Zr2Te [C2/m] / PBEsol / density of states within about 0.4 eV of the Fermi level: 0.865 states/eV per atom
TiAgCuAl [F-43m] / AM05 / density of states within about 0.4 eV of the Fermi level: 0.592 states/eV per atom
VTaCSe2, Se-site Br (next to 3 Ta) in a sheet, Br doping level: 25% / PBEsol / density of states within about 0.4 eV of the Fermi level: 0.390 states/eV per atom
LaNiCu2 [R3m] / r²SCAN / density of states within about 0.4 eV of the Fermi level: 0.562 states/eV per atom
Y3InS [Cmcm], S-site Se, 1 out of 6 / HSE06 / density of states within about 0.4 eV of the Fermi level: 0.591 states/eV per atom
HfTe3 (hafnium tritelluride) [P21/m], Hf-site Sn, Sn doping level: 25% / rVV10 / density of states within about 0.4 eV of the Fermi level: 0.544 states/eV per atom
Ti4Ni2O [Fd-3m], Ni-site Cu, 1 out of 8 / BEEF-vdW / density of states within about 0.4 eV of the Fermi level: 1.078 states/eV per atom / spin polarisation near the Fermi level: 5.52 % / net spin moment of the cell: 6.547 μB / largest spin moment on one atom: 0.326 μB
rock salt lanthanum antimonide / r²SCAN / density of states within about 0.4 eV of the Fermi level: 0.112 states/eV per atom
Nb5Si3 (pentaniobium trisilicide) [Fmmm], Si-site Mg (9-fold site), 1 out of 12 / PBEsol / density of states within about 0.4 eV of the Fermi level: 0.401 states/eV per atom
Ca6As3O2 [Fmmm], As-site Sb (8-fold site), 1 out of 9 / HISS / density of states within about 0.4 eV of the Fermi level: 0.458 states/eV per atom
CaPd4Zn2 [I4/mmm] / optB88-vdW / density of states within about 0.4 eV of the Fermi level: 0.388 states/eV per atom
hcp iron [P63/mmc], substitutional Ta dopant, 1 out of 36 / r²SCAN / density of states within about 0.4 eV of the Fermi level: 0.979 states/eV per atom / spin polarisation near the Fermi level: -68.42 % / net spin moment of the cell: 94.76 μB / largest spin moment on one atom: 2.904 μB
La3TiBi5 [P63/mcm], La-site Sc, 1 out of 12 / r2SCAN+SOC (remark: doubtful) / density of states within about 0.4 eV of the Fermi level: 0.367 states/eV per atom
La3Pd2Sn4 [C2/m], La-site Sr (8-fold site), 1 out of 12 / PBEsol / density of states within about 0.4 eV of the Fermi level: 0.591 states/eV per atom
C11b molybdenum digermanide, Ge-site Sn, 1 out of 18 / HSE06 / density of states within about 0.4 eV of the Fermi level: 0.110 states/eV per atom
TiNb2Pt [P42/mmc], Ti-site Sc, 1 out of 8 / r2SCAN+SOC / density of states within about 0.4 eV of the Fermi level: 0.788 states/eV per atom
TcF2Cl2 [Cmmm], neutral Tc vacancy, 30-atom cell / r2SCAN+SOC / density of states within about 0.4 eV of the Fermi level: 0.654 states/eV per atom
ZrMoN2 [R-3], neutral Mo-site vacancy (site 1 of 2), supercell size: 48 atoms / HSE06 / density of states within about 0.4 eV of the Fermi level: 0.233 states/eV per atom
Pd2In3 [P-3m1] / WC / density of states within about 0.4 eV of the Fermi level: 0.292 states/eV per atom
Ta2PdSe6 [C2/m], P substituting for Se (site 2 of 3), 1 in 18 / HISS / density of states within about 0.4 eV of the Fermi level: 0.144 states/eV per atom
PtAu7 [Fm-3m], neutral Au-on-Pt antisite defect, supercell size: 32 atoms / HSE12s / density of states within about 0.4 eV of the Fermi level: 0.211 states/eV per atom
Sc9SbGe6 [P-6], short dopant–dopant distance / HSE06 / density of states within about 0.4 eV of the Fermi level: 0.488 states/eV per atom
CaAuBi [R-3m], neutral Au-on-Bi antisite defect, supercell size: 24 atoms / rSCAN / density of states within about 0.4 eV of the Fermi level: 0.179 states/eV per atom
BaCuAlSi2 [I-4m2], Si-site As, 1 out of 10 / r2SCAN+SOC / density of states within about 0.4 eV of the Fermi level: 0.298 states/eV per atom
V12AuSi3 [Pmmm] / r²SCAN / density of states within about 0.4 eV of the Fermi level: 1.134 states/eV per atom
Ba3CaSn2O9 [P-3m1], neutral Ba vacancy (site 1 of 2), 30-atom cell / AM05 / density of states within about 0.4 eV of the Fermi level: 0.959 states/eV per atom
La5Pd2Al [Fmmm], Al-site Ge, 1 out of 4 / PBEsol / density of states within about 0.4 eV of the Fermi level: 1.188 states/eV per atom
Pt2Cu4Al9 [R3] / r²SCAN / density of states within about 0.4 eV of the Fermi level: 0.220 states/eV per atom
HfW3N2 [P4mm] / mBEEF / density of states within about 0.4 eV of the Fermi level: 0.306 states/eV per atom
Ba2Mg2Ga [P-1], Ga-site Al, 1 out of 6 / HSE06 / density of states within about 0.4 eV of the Fermi level: 0.547 states/eV per atom
HfTiPd2Ge4 [P4mm] / PBEsol / density of states within about 0.4 eV of the Fermi level: 0.554 states/eV per atom
Hf4Ta2Al3C3 [C2/c], neutral Hf-site vacancy (site 1 of 2), supercell size: 24 atoms / PBEsol / density of states within about 0.4 eV of the Fermi level: 0.420 states/eV per atom